Simulation summary

[r2SCAN+rVV10] wurtzite GaN(0001) capacitor with short-circuited Ni(111) electrodes, 8 cation planes thick, fcc Ni strained to fit the film, abrupt single-domain model, at the interface that the polarization points away from (remark: not checked against measurements): height of the first electrode layer above the film's outermost cations = 2.49 Å, out-of-plane buckling of the electrode's atomic layer adjacent to the film = 0.07 Å, σ_Bader (electrode half next to the interface) = 3.52 e/nm², mean magnetic moment in the electrode's first plane = 0.78 μB, average atoms-in-molecules (AIM) charge q(N) of the film's outermost nitrogen = -1.50 e, maximum N–cation rumpling at the film's termination (positive for N outward) = 0.71 Å
[CCSD(T)//ωB97X-D3(BJ)] gaseous SnMe2F, name: fluorodimethyltin (remark: not checked against measurements): IP_vert = 8.05 eV, adiabatic ionization energy (AIE) = 7.08 eV, EA (vertical) = 1.56 eV, adiabatic EA = 2.17 eV, VDE of the anion = 2.56 eV
[PBEsol on HSE06 geometries] HfZrO4 [Pc], Ge on Hf's site, polar orthorhombic phase, Hf and Zr in alternate (001) planes, charge +1, spin 1/2, about C1 symmetry, nucleus: O with 1 Ge at 1.98 Å, 1 Hf at 2.09 Å and 1 Zr at 2.24 Å, 2.32 Å from the atom with the most spin: Fermi contact hyperfine coupling a_iso of ¹⁷O = -29.0 MHz, anisotropic ¹⁷O hyperfine coupling constant b (A∥ = a + 2b) = -45.2 MHz, ¹⁷O quadrupolar coupling constant CQ = -3.59 MHz, atomic spin population (Voronoi partitioning) = 0.288 electrons
[r2SCAN-D4//ωB97X-D3(BJ)] the gas-phase ion-pair formation e⁻ + n-C5H12 → CH3CHCH2CH2CH3⁺ + H⁻ + e⁻, parent molecule: pentane (remark: not checked against measurements): reaction threshold energy from thermochemistry at 0 K = 10.35 eV